ZnWN2 in R3m by r2SCAN+rVV10 => electron band mass 0.47 mₑ
PbGe$_2$Se$_2$S in Cc by r2SCAN+rVV10, at 0 K, by one route => spontaneous polarisation 70.5 μC cm⁻²
NaAlSiO$_4$ in I$\bar{4}$ by PBEsol, for one domain at 0 K => unsigned longitudinal piezoelectric modulus d in the c direction 0.0 pC/N
Ga$_4$SiS$_4$ in Pa$\bar{3}$ by r2SCAN, of the electrons alone, at long wavelengths => Δn 0.000, n 2.707
Y$_3$Ir$_3$SiP$_2$ in P$\bar{6}$2m by phonons alone in PBEsol, at 300 K => electron mean free path at 300 K 6.1 nm
Hg$_3$Te$_2$I$_2$ in C2 by r2SCAN+rVV10 => mass per unit volume 7.42 g/cm^3, energy relative to competing phases -50 meV atom⁻¹, cohesion energy 1.74 eV per atom [experiment: Hg3Te2I2 (phase not stated): density = 7.08 g/cm³ (powder)]
AsTeCl in C2/m by r2SCAN+rVV10, averaged at 300 K => ⟨m$_h$*⟩ 0.52 mₑ
Mn3SeS2 in Immm by r2SCAN+rVV10 => cell volume per atom 17.9 Å^3/atom
AuGe in P6$_3$/mmc by DFT (r2SCAN) => enthalpy of formation 0.12 eV per atom
ZrP in Fm-3m by PBEsol with the coupling to phonons => γ 3.51 mJ/(mol K²)
SrMg2As2 in P-3m1, temperature: 300, grain: 50 by Boltzmann equation in r2SCAN+rVV10 => Tr(κ$_L$)/3 at 300 K from DFT (r2SCAN) and the Boltzmann transport equation 8.79 W/mK, κ$_L$ (r2SCAN+vdW, 300 K, grain size 50 nm) 4.6 W/mK
AlVO$_4$ in Cmcm by r2SCAN+rVV10 => calculated electronic band gap 3.54 eV